SnCSi6 (R3m), (11-20) surface plane, 3.8 Å thick film by GGA-PBE -> avg. NN distance rNN 2.135 Å, film thickness t from the outermost nuclear positions 2.779 Å, smallest interatomic separation 1.850 Å
Sc3In2AlN6 (C2/m), (100) surface, 14.3 Å film by GGA-PBEsol -> avg. NN distance rNN 2.148 Å, film thickness t from the outermost nuclear positions 12.61 Å, smallest interatomic separation 2.016 Å
LiOsO3 (R-3c), (11-20) surface, 10.2 Å film by GGA-PBEsol -> avg. NN distance rNN 1.867 Å, film thickness t from the outermost nuclear positions 10.10 Å, smallest interatomic separation 1.751 Å
orthorhombic FeB4, (010) surface plane, 5.3 Å thick film by GGA-PBE (remark: doubtful) -> avg. NN distance rNN 1.733 Å, film thickness t from the outermost nuclear positions 4.651 Å, smallest interatomic separation 1.616 Å
ZrSe3 (P21/m), freestanding sheet, 1-layer slab by PBE+D3(BJ) -> avg. NN distance rNN 2.560 Å, thickness between the outermost atoms 6.207 Å, a-axis lattice constant 3.731 Å, b-axis length 5.385 Å
Fe2BaPAs (I4mm), (100) surface plane, 3.9 Å thick film by GGA-PBE (remark: doubtful) -> avg. NN distance rNN 2.417 Å, film thickness t from the outermost nuclear positions 3.242 Å, smallest interatomic separation 2.122 Å
TaTiSi4 (F222), (110) surface plane, 4.1 Å thick film by r2SCAN meta-GGA -> avg. NN distance rNN 2.497 Å, film thickness t from the outermost nuclear positions 2.315 Å, smallest interatomic separation 2.452 Å
CoB (Pnma), (001) surface, 3.9 Å film by GGA-PBEsol -> avg. NN distance rNN 1.861 Å, film thickness t from the outermost nuclear positions 2.668 Å, smallest interatomic separation 1.739 Å
ordered Ga0.4Al0.6P0.4As0.6 (R3m), (11-20) surface plane, 7.9 Å thick film by GGA-PBEsol -> avg. NN distance rNN 2.386 Å, film thickness t from the outermost nuclear positions 6.598 Å, smallest interatomic separation 2.325 Å
VO2(B), (001) surface plane, 18.5 Å thick film by GGA-PBE -> avg. NN distance rNN 1.810 Å, film thickness t from the outermost nuclear positions 16.70 Å, smallest interatomic separation 1.671 Å
rutile TiO2 (P42/mnm), (001) surface, 4.5 Å film by GGA-PBE -> avg. NN distance rNN 1.880 Å, film thickness t from the outermost nuclear positions 2.884 Å, smallest interatomic separation 1.862 Å
WSiC2 (Pmn21), (010) surface, 19.9 Å film by GGA-PBEsol (remark: doubtful: the cells may differ in a second way, such as a distortion that only some of them made, so their differences needn't come from the stated change) -> avg. NN distance rNN 1.907 Å, film thickness t from the outermost nuclear positions 18.29 Å
TaNb2N3 (Amm2), (010) surface, 5.9 Å film by GGA-PBE -> avg. NN distance rNN 2.119 Å, film thickness t from the outermost nuclear positions 4.281 Å, smallest interatomic separation 2.051 Å
MoTi (Cmmm), (100) surface plane, 14.3 Å thick film by GGA-PBE -> avg. NN distance rNN 2.637 Å, film thickness t from the outermost nuclear positions 12.59 Å, smallest interatomic separation 2.577 Å
NaMo3S3 (P63/m), (0001) surface, 6.6 Å film by GGA-PBE -> avg. NN distance rNN 2.508 Å, film thickness t from the outermost nuclear positions 4.423 Å, smallest interatomic separation 2.449 Å
TaAlO4 (P2/c), (001) surface plane, 9.8 Å thick film by GGA-PBEsol -> avg. NN distance rNN 1.866 Å, film thickness t from the outermost nuclear positions 8.968 Å, smallest interatomic separation 1.824 Å